First-principles data

compound	space group	system	functional	result	observed
perovskite KNiF3	Pm-3m	+0.75% biaxial strain in the (001) plane	r²SCAN	largest spin moment on one atom 1.705 μB; energy relative to the unstrained cell 0.576 meV/atom; mean in-plane stress, positive in tension 1.419 GPa	unstrained KNiF3 (perovskite, Pm-3m): ordered moment 1.9 μB (for Ni, neutron diffraction)
NdBr₃	Cmcm	-	B1WC	largest spin moment on one atom 2.852 μB	-